First-principles data

crystal, case, functional, remark, shortest bond length N-Ga [Å], longest bond length N-Ga [Å], bond length N-Ga (to the adsorbate) [Å]
clean (10-10) surface of GaN, "surface N atom (bonded to 3 Ga, and to Ga of the adsorbate; level with the adsorbate-free surface's top heavy atom; one of 2 alike) beside reacted GaMe3 (split into CH3Ga (on Ga and N) and 2 × CH3 (on Ga)), surface coverage 1.01 nm⁻²", r2SCAN+rVV10, other products may be lower, 1.94, 2.02, 1.95